{"compound": "Zr2Al3", "space_group": "P4/m", "method": "r2SCAN-L", "density of states N(E) averaged over approximately EF ± 0.2 eV [states/eV per atom]": 0.504}
{"compound": "K2CoF2Br2", "space_group": "C2/m", "method": "DFT-PBEsol", "volume per atom [Å3/atom]": 22.0}
{"compound": "ordered Cs2AuP0.5As0.5", "space_group": "Amm2", "method": "DFT-PBEsol", "remark": "without LO-TO splitting", "maximum zone-center phonon frequency (no LO-TO splitting) [cm⁻¹]": 296}
{"compound": "ordered GaP0.75As0.25", "space_group": "P3m1", "method": "DFT-HSE06", "remark": "without LO-TO splitting", "maximum zone-center phonon frequency (no LO-TO splitting) [cm⁻¹]": 386}